Crystal	Symmetry	System	Theory	V/N [Å³ per atom]
PdNi$_2$InSb	P3m1	at 5 GPa	HSE06	15.7